First-principles data

Within r2SCAN+rVV10, a freestanding (100)-oriented film of θ-phase Al2O3 (C2/m, 6 cation layers thick) (indexed on a 11.8 × 2.9 × 5.6 Å cell, 2×1 cell, with 2 × (O replaced by 2 F) on each face per 33 Å² cell) (remark: not checked against measurements) is found to have a d_1,2 (cation layers numbered from the surface, mean of both surfaces) of 2.868 Å, a d_2,3 (cation layers numbered from the surface, mean of both surfaces) of 2.863 Å and a d_3,4 (cation layers numbered from the surface, mean of both surfaces) of 2.842 Å.
Within RPBE ΔSCF on r2SCAN+rVV10 geometries, a surface Ru atom (bonded to 9 Ru, and to C of the adsorbate; 0.1 Å above the adsorbate-free surface's top heavy atom; one of 2 alike) beside reacted GaEt3 (split into C2H5Ga (on Ru) and 2 × C2H5 (on Ru)) on clean Ru(0001) (areal coverage of 0.99 per square nanometer) (remark: its lab check passed, but had no case like this; other products may be lower) is found to have a Ru 3d5/2 BE (vs. EF, one-point calibration to experiment) of 279.77 eV and a Ru 3d5/2 relative binding energy (substrate line set to zero) of -0.22 eV.
Within ωB97X-D3(BJ), gaseous In(O2CH)2⁺ (singlet, cation of: bis(formato)indium) is found to have a zero-point energy of 1.321 eV.
The reaction O-H* + AlMe3 → O-AlMe2* + CH4 (first ligand exchange) on OH-terminated α-cristobalite SiO2(101), 4.9 single SiOH/nm² (surface cell area 1.63 nm²) was studied in transition-state theory on rev-vdW-DF2//r2SCAN+rVV10 (remark: r2SCAN+rVV10 missed its lab check on barriers), where its log10 of the rate coefficient in s⁻¹ for crossing the barrier out of the adsorbed state at 400 °C equals 10.3.